First-principles data

crystal, space group, system, functional, defect formation energy [eV]
orthorhombic Al1 N4 Sc3, Pmmm, "neutral N monovacancy (site 3 of 3), under +0.75% of biaxial strain in the (100) plane ({110} on the underlying cubic axes), 32-atom cell, from the pure elements", PET-OMAD-S (machine-learned potential), 4.3